r2SCAN gives a normally bonded Si-Si pair near the interface between SiO2 and the (001) face of Si0.5Ge0.5 constrained to the Si in-plane lattice parameter (1.5 Å into the Si0.5Ge0.5 from interface 1, at a site bonded to 1 Ge + 1 O + 2 Si) (remark: one site in one model; one charge is only metastable; the same calculation in HSE06 missed its lab check) a defect transition level (+2/0) above EV of Si0.5Ge0.5 of -1.27 eV and a defect transition level (0/-1) above EV of Si0.5Ge0.5 of 0.53 eV.